Simulation summary

PBEsol ΔSCF on r2SCAN+rVV10 geometries predicts that a Cl atom (bonded to 3 W of the surface) of the adsorbed product of the step TiCl4 → TiCl3* + Cl* on O(2×1)/W(110) with threefold-hollow adsorption at θ_O = 0.5 (areal coverage of 0.88 per square nanometer) (remark: not checked against measurements; the product may have lower forms) has a Cl 2p3/2 binding energy shift relative to Cl bonded to Ti in gas-phase TiCl$_4$ (work function of the adsorbate-free surface added) of -1.73 eV.
PBEsol ΔSCF on r2SCAN+rVV10 geometries predicts that a Cl atom (bonded to 2 In of the surface) of reacted HCl (split into Cl (on In) and H (on O)) on bare bixbyite In2O3(111) (coverage 0.56 per nm²) (remark: not checked against measurements; other products may be lower) has a Cl 2p3/2 binding energy shift relative to Cl bonded to H in gas-phase HCl of -3.83 eV.
HSE06 ΔSCF on r2SCAN+rVV10 geometries gives a Cl atom (bonded to Ta; one of 5 alike) of intact adsorbed TaCl5 on clean GaAs(110) surface (areal coverage of 0.74 per square nanometer) (remark: not checked against measurements; less sure, as electrons probably drifted into a level that the hole pulls down) a core-level Cl 2p3/2 binding-energy shift relative to Cl bonded to Ta in gaseous TaCl$_5$, a mean over 5 such atoms of -1.93 eV.
r2SCAN ΔSCF on r2SCAN+rVV10 geometries gives a Cl atom (in Cl2Hf; bonded to Hf; accepting an H bond from O; one of 2 alike) of the adsorbed product of the step O-HfCl3* + H → O-HfCl2* + HCl (earlier: HfCl4 binds at O-H and loses Cl as HCl) on SiO$_2$(101) (α-cristobalite, single SiOH: 4.9 nm⁻²) (areal coverage of 0.61 per square nanometer) (remark: not checked against measurements; the product may have lower forms) a Cl 2p3/2 binding energy shift relative to Cl bonded to Hf in gas-phase HfCl$_4$ of -1.79 eV, an initial-state component of the Cl 2p3/2 binding energy shift with respect to Cl bound to Hf in gaseous HfCl$_4$ of -1.06 eV and a final-state term of ΔBE(Cl 2p3/2) vs. gas-phase HfCl$_4$ (reference Cl bonded to Hf) of -0.73 eV.
PBEsol ΔSCF on r2SCAN+rVV10 geometries gives a Cl atom (bonded to Ti of the surface; one of 2 alike) of reacted MoCl5 (split into Cl3Mo (on Si and Ti) and 2 × Cl (on Ti)) on clean C54-TiSi$_2$(001) (areal coverage of 0.64 per square nanometer) (remark: not checked against measurements; the thin slab distorts; the surface is metastable, as it has a lower form; may be in another magnetic state; other products may be lower) a Cl 2p3/2 binding energy shift relative to Cl bonded to H in gas-phase HCl (work function of the adsorbate-free surface added) of -5.63 eV.
HSE06 ΔSCF on r2SCAN+rVV10 geometries gives a Cl atom (bonded to Ta; Cl-Ta 2.25 Å) of intact adsorbed TaCl5 on Si$_{0.5}$Ge$_{0.5}$(100)-p(2×2) (clean, asymmetric-dimer model) (areal coverage of 0.82 per square nanometer) (remark: not checked against measurements; one random arrangement of the alloy; partly dissociated, with a bond stretched by over 18%; less sure, as electrons probably drifted into a level that the hole pulls down) a core-level Cl 2p3/2 binding-energy shift relative to Cl bonded to Ta in gaseous TaCl$_5$, a mean over 5 such atoms of -1.24 eV.
HSE06 ΔSCF on r2SCAN+rVV10 geometries gives a Cl atom (in CH3AlCl; bonded to Al, and to Ga of the surface) of reacted AlMe2Cl (split into CH3AlCl (on Ga and N) and CH3 (on Ga)) on clean GaN(10-10) surface (areal coverage of 1.01 per square nanometer) (remark: not checked against measurements; other products may be lower) a Cl 2p3/2 core-level shift vs. gas-phase dimethylaluminum chloride (Cl bonded to Al) of -0.90 eV.
r2SCAN ΔSCF on r2SCAN+rVV10 geometries predicts that a Cl atom (in Cl4W; bonded to W; one of 3 alike) of the adsorbed product of the step WCl5 → WCl4* + Cl* on Pt(111) (clean surface) (areal coverage of 0.94 per square nanometer) (remark: not checked against measurements; the program warned about the relaxation's electronic state; the product may have lower forms) has a Cl 2p3/2 binding energy shift relative to Cl bonded to H in gas-phase HCl (work function of the adsorbate-free surface added) of -3.59 eV, a Cl 2p3/2 BE shift, initial-state part (adsorbate-free surface WF added, reference: Cl bonded to H in gas-phase HCl) of 0.60 eV and a Cl 2p3/2 BE shift due to final-state effects, referenced to Cl bound to H in HCl vapor (WF of the adsorbate-free surface added to the BE) of -4.19 eV.
PBEsol ΔSCF on r2SCAN+rVV10 geometries predicts that a Cl atom (bonded to W, and to Mo of the surface; one of 2 alike) of intact adsorbed WCl5 on bare Mo(110) (coverage 0.89 per nm²) (remark: not checked against measurements; at best metastable, as a reacted form is lower) has a Cl 2p3/2 binding energy shift relative to Cl bonded to H in gas-phase HCl (work function of the adsorbate-free surface added) of -3.79 eV.
r2SCAN ΔSCF on r2SCAN+rVV10 geometries predicts that a Cl atom (bonded to Al) of intact adsorbed AlCl3 on AlN(10-10), with one NH2 on each top Al and one H on each top N (coverage 1.08 per nm²) (remark: not checked against measurements) has a Cl 2p3/2 binding energy shift relative to Cl bonded to Al in gas-phase AlCl$_3$ of -4.24 eV, an initial-state component of the Cl 2p3/2 binding energy shift with respect to Cl bound to Al in gaseous AlCl$_3$ of -3.15 eV and a final-state term of ΔBE(Cl 2p3/2) vs. gas-phase AlCl$_3$ (reference Cl bonded to Al) of -1.09 eV.
HSE06 ΔSCF on r2SCAN+rVV10 geometries predicts that a Cl atom (bonded to Hf, and to Hf of the surface) of intact adsorbed HfCl4 on hydroxylated (001) surface of monoclinic HfO$_2$ with 7.6 bridging OH groups per nm² (areal coverage of 0.95 per square nanometer) (remark: not checked against measurements; partly dissociated, with a bond stretched by over 18%) has a Cl 2p3/2 binding energy shift relative to Cl bonded to Hf in gas-phase HfCl$_4$ of -2.81 eV.
r2SCAN ΔSCF on r2SCAN+rVV10 geometries predicts that a Cl atom (bonded to W, and to Al of the surface; one of 4 alike) of intact adsorbed WCl5 on Al(111) (clean surface) (areal coverage of 0.91 per square nanometer) (remark: not checked against measurements; may be in another magnetic state) has a Cl 2p3/2 binding energy shift relative to Cl bonded to H in gas-phase HCl (work function of the adsorbate-free surface added) of -5.03 eV, a Cl 2p3/2 BE shift, initial-state part (adsorbate-free surface WF added, reference: Cl bonded to H in gas-phase HCl) of -0.49 eV and a Cl 2p3/2 BE shift due to final-state effects, referenced to Cl bound to H in HCl vapor (WF of the adsorbate-free surface added to the BE) of -4.54 eV.
r2SCAN ΔSCF on r2SCAN+rVV10 geometries predicts that a Cl atom (bonded to In, and to Al of the surface; one of 3 alike) of intact adsorbed InCl3 on clean α-Al$_2$O$_3$(0001) (areal coverage of 0.73 per square nanometer) (remark: not checked against measurements) has a Cl 2p3/2 binding energy shift relative to Cl bonded to In in gas-phase InCl$_3$ of -0.68 eV, an initial-state component of the Cl 2p3/2 binding energy shift with respect to Cl bound to In in gaseous InCl$_3$ of 0.20 eV and a final-state term of ΔBE(Cl 2p3/2) vs. gas-phase InCl$_3$ (reference Cl bonded to In) of -0.88 eV.
RPBE ΔSCF on r2SCAN+rVV10 geometries predicts that a Cl atom (bonded to 3 Rh of the surface; one of 2 alike) of reacted MoOCl4 (split into Cl2MoO (on Rh) and 2 × Cl (on Rh)) on bare Rh(111) (coverage 1.01 per nm²) (remark: not checked against measurements; other products may be lower) has a Cl 2p3/2 binding energy shift relative to Cl bonded to Mo in gas-phase MoOCl$_4$ (work function of the adsorbate-free surface added) of -2.06 eV.
PBEsol ΔSCF on r2SCAN+rVV10 geometries predicts that a Cl atom (bonded to Al) of intact adsorbed AlMe2Cl on Si(100)-(2×1) with the dangling bond of every dimer atom saturated by one F (areal coverage of 0.85 per square nanometer) (remark: not checked against measurements; at best metastable, as a reacted form is lower) has a Cl 2p3/2 core-level shift vs. gas-phase dimethylaluminum chloride (Cl bonded to Al) of -1.02 eV.
PBEsol ΔSCF on r2SCAN+rVV10 geometries predicts that a Cl atom (bonded to Si; 1.9 Å above the adsorbate-free surface's top heavy atom) of intact adsorbed SiCl4 on bare monoclinic ZrO2(-111) (coverage 0.75 per nm²) (remark: not checked against measurements; at best metastable, as a reacted form is lower) has a Cl 2p3/2 binding energy shift relative to Cl bonded to Si in gas-phase SiCl$_4$ of -2.62 eV.
RPBE ΔSCF on r2SCAN+rVV10 geometries gives a Cl atom (bonded to Ta, and to Cu of the surface; one of 4 alike) of intact adsorbed TaCl5 on Cu(111) (clean surface) (areal coverage of 1.14 per square nanometer) (remark: not checked against measurements) a ΔE$_B$(Cl 2p3/2) + Φ(adsorbate-free surface), relative to the average over 5 Cl bonded to Ta in gaseous TaCl$_5$ of -2.49 eV.
PBEsol ΔSCF on r2SCAN+rVV10 geometries predicts that a Cl atom (in ClH2OSi; bonded to Si; accepting an H bond from O) of the adsorbed product of the step O-SiHCl2* + H2O → O-SiHCl(OH)* + HCl (earlier: SiHCl3 binds at O-H and loses Cl as HCl) on amorphous InGaZnO$_4$ with a surface OH density of 6.9 nm⁻² (areal coverage of 0.86 per square nanometer) (remark: not checked against measurements; one small patch, and a learned potential made the glass; the surface is metastable, as it has a lower form; the product may have lower forms) has a Cl 2p3/2 binding energy shift relative to Cl bonded to Si in gas-phase SiHCl$_3$ of -2.28 eV.
PBEsol ΔSCF on r2SCAN+rVV10 geometries gives a Cl atom (bonded to Al; accepting an H bond from O) of intact adsorbed AlMe2Cl on hydroxyl-covered anatase TiO$_2$(001) with a terminal OH density of 4.7 × 10¹⁴ cm⁻² (areal coverage of 0.78 per square nanometer) (remark: not checked against measurements; the real surface's full reconstruction is left out; at best metastable, as a reacted form is lower) a Cl 2p3/2 core-level shift vs. gas-phase dimethylaluminum chloride (Cl bonded to Al) of -1.59 eV.
all-electron r2SCAN ΔSCF on r2SCAN+rVV10 geometries predicts that a Cl atom (bonded to Al; one of 3 alike) of gaseous aluminium trichloride (AlCl3) (free molecule) (remark: its lab check passed, but lacked some of these elements) has a Cl 2p3/2 binding energy shift relative to Cl bonded to H in gas-phase HCl of -0.93 eV.
r2SCAN ΔSCF on r2SCAN+rVV10 geometries predicts that a Cl atom (in Cl3Ta; bonded to Ta) of reacted TaCl5 (split into Cl3Ta (on Ni and Si) and 2 × Cl (on Si)) on bare NiSi(010), in the setting Pnma, whose b is the shortest axis (coverage 0.89 per nm²) (remark: not checked against measurements; the thin slab distorts; the surface is metastable, as it has a lower form; other products may be lower) has a ΔE$_B$(Cl 2p3/2) + Φ(adsorbate-free surface), relative to the average over 5 Cl bonded to Ta in gaseous TaCl$_5$ of -2.49 eV, an initial-state part of the Cl 2p3/2 shift (relative to Cl bonded to Ta in gaseous TaCl5, a mean over 5 such atoms, after adding the adsorbate-free surface's work function) of -0.38 eV and a final-state (screening) part of the Cl 2p3/2 shift (relative to Cl bonded to Ta in gaseous TaCl5, a mean over 5 such atoms, after adding the adsorbate-free surface's work function) of -2.11 eV.
HSE06 ΔSCF on r2SCAN+rVV10 geometries predicts that a Cl atom (in BCl2; bonded to B, and to Si of the surface) of reacted BCl3 (split into BCl2 (on C and Si) and Cl (on Si)) on clean 4H-SiC(11-20) surface (areal coverage of 0.93 per square nanometer) (remark: not checked against measurements; other products may be lower) has a Cl 2p3/2 binding energy shift relative to Cl bonded to B in gas-phase BCl$_3$ of -0.59 eV.
r2SCAN ΔSCF on r2SCAN+rVV10 geometries predicts that a Cl atom (in Cl3Si; bonded to Si; Cl-Si 2.07 Å; one of 2 alike) of the adsorbed product of the step Si2Cl6 → SiCl3* + SiCl3* (SiCl3 = trichlorosilyl) on pristine (10-10)-oriented slab of wurtzite-phase ZnO (areal coverage of 0.75 per square nanometer) (remark: not checked against measurements; the product may have lower forms) has a Cl 2p3/2 binding energy shift relative to Cl bonded to Si in gas-phase Si$_2$Cl$_6$ of -1.90 eV, an initial-state component of the Cl 2p3/2 binding energy shift with respect to Cl bound to Si in gaseous Si$_2$Cl$_6$ of -0.73 eV and a final-state term of ΔBE(Cl 2p3/2) vs. gas-phase Si$_2$Cl$_6$ (reference Cl bonded to Si) of -1.17 eV.
PBEsol ΔSCF on r2SCAN+rVV10 geometries predicts that a Cl atom (bonded to B) of intact adsorbed BCl3 on clean (10-10) surface of β-Si$_3$N$_4$ (areal coverage of 0.76 per square nanometer) (remark: not checked against measurements; at best metastable, as a reacted form is lower; a bond of the surface opens) has a Cl 2p3/2 binding energy shift relative to Cl bonded to B in gas-phase BCl$_3$ of -0.52 eV.
r2SCAN ΔSCF on r2SCAN+rVV10 geometries predicts that a Cl atom (bonded to In, and to Ir of the surface; one of 2 alike) of intact adsorbed InCl3 on p(2×2)-O/Ir(111) (0.25 ML, fcc hollow) (areal coverage of 0.98 per square nanometer) (remark: not checked against measurements; partly dissociated, with a bond stretched by over 18%) has a Cl 2p3/2 binding energy shift relative to Cl bonded to In in gas-phase InCl$_3$ (work function of the adsorbate-free surface added) of -2.78 eV, a Cl 2p3/2 BE shift, initial-state part (adsorbate-free surface WF added, reference: Cl bonded to In in gas-phase InCl$_3$) of 0.10 eV and a Cl 2p3/2 BE shift due to final-state effects, referenced to Cl bound to In in InCl$_3$ vapor (WF of the adsorbate-free surface added to the BE) of -2.88 eV.
r2SCAN ΔSCF on r2SCAN+rVV10 geometries predicts that a Cl atom (bonded to W) of intact adsorbed WOCl4 on bare CoSi2(111), ending in a Si-Co-Si trilayer (coverage 0.91 per nm²) (remark: not checked against measurements; partly dissociated, with a bond stretched by over 18%; at best metastable, as a reacted form is lower; a charge-transfer final state, so the main line may lie higher) has a Cl 2p3/2 binding energy shift relative to Cl bonded to W in gas-phase WOCl$_4$ (work function of the adsorbate-free surface added) of -2.68 eV and a Cl 2p3/2 BE shift due to final-state effects, referenced to Cl bound to W in WOCl$_4$ vapor (WF of the adsorbate-free surface added to the BE) of -2.20 eV.
HSE06 ΔSCF on r2SCAN+rVV10 geometries predicts that a Cl atom (bonded to La of the surface; accepting 3 H bonds from O) of reacted Cl2 (split into 2 × Cl (on La)) on La$_2$O$_3$(0001) (hexagonal, hydroxylated, 10.0 OH/nm²) (areal coverage of 0.83 per square nanometer) (remark: not checked against measurements; one of several forms of this termination; the surface is metastable, as it has a lower form; other products may be lower; a little less sure, as it converged slowly) has a Cl 2p3/2 binding energy shift relative to Cl bonded to Cl in gas-phase Cl$_2$ of -6.89 eV.
HSE06 ΔSCF on r2SCAN+rVV10 geometries gives a Cl atom (bonded to In of the surface) of the adsorbed product of the step TiCl4 → TiCl3* + Cl* on clean InAs(110) surface (areal coverage of 0.64 per square nanometer) (remark: not checked against measurements; the product may have lower forms) a Cl 2p3/2 binding energy shift relative to Cl bonded to Ti in gas-phase TiCl$_4$ of -3.75 eV.
PBEsol ΔSCF on r2SCAN+rVV10 geometries gives a Cl atom (in Cl2Hf; bonded to Hf, and to Ta of the surface; one of 2 alike) of reacted HfCl4 (split into Cl2Hf (on Ta) and 2 × Cl (on Ta)) on bare θ-TaN(0001), ending in Ta (areal coverage of 1.12 per square nanometer) (remark: not checked against measurements; the surface is metastable, as it has a lower form; other products may be lower) a Cl 2p3/2 binding energy shift relative to Cl bonded to Hf in gas-phase HfCl$_4$ (work function of the adsorbate-free surface added) of -1.83 eV.
HSE06 ΔSCF on r2SCAN+rVV10 geometries gives a Cl atom (bonded to Hf; one of 4 alike) of intact adsorbed HfCl4 on Ge(100)-(2×1) with the dangling bond of every dimer atom saturated by one H (areal coverage of 0.78 per square nanometer) (remark: not checked against measurements) a Cl 2p3/2 binding energy shift relative to Cl bonded to Hf in gas-phase HfCl$_4$ of -1.86 eV.
RPBE ΔSCF on r2SCAN+rVV10 geometries predicts that a Cl atom (bonded to Ta, and to Ru of the surface; one of 2 alike) of intact adsorbed TaCl5 on Ru(0001)-(2×2) with 0.25 ML of O in hcp sites (areal coverage of 0.99 per square nanometer) (remark: not checked against measurements) has a ΔE$_B$(Cl 2p3/2) + Φ(adsorbate-free surface), relative to the average over 5 Cl bonded to Ta in gaseous TaCl$_5$ of -2.01 eV.